Computed values

Calculations on the point defect S_N in strontium molybdenum nitride (SrMoN3) [P1] (1a site at x = 0.55, y = 0.87, z = 0.65, in equilibrium with the competing phases the host would decompose into) with r²SCAN with HSE06 band edges (remark: further charges may be stable) yield a formation energy at the VBM for charge state +1 of 1.25 eV and a formation energy at the VBM for charge state 0 of 2.63 eV.